First-principles data

Compound; Symmetry; Functional; Result
C11H24BrNO2; P-1; r2SCAN+rVV10; "distance between the nearest hydrogen and oxygen atoms 1.01 Å; distance between the nearest carbon and hydrogen atoms 1.09 Å; distance between the nearest carbon and oxygen atoms 1.21 Å; distance between the nearest carbon and nitrogen atoms 1.50 Å; distance between the nearest hydrogen and bromine atoms 2.12 Å"
KMn(CO3)F; P-6c2; r2SCAN+U shifted to the HSE06 gap; "refractive index for 589 nm light polarised normal to the c axis 1.62; refractive index n in the crystallographic c direction at λ = 589 nm 1.50"